compound; case; functional; remark; coating thickness t (highest atom of the surface before coating to highest atom of the monolayer, H ignored) [angstrom]
clean NiAl(110) surface; ordered monolayer of the phosphonic acid C11H23O3P (R-PO(OH)2 → RPO3H* + ½ H2, R = undec-10-enyl), 3.46 molecules/nm², 2 per cell; rev-vdW-DF2; this kind of calculation missed its lab check; 12.6